compound; space group; system; method; surface energy [J/m²]
orthorhombic PdTbGe; Imm2; (031) facet; r2SCAN; 1.18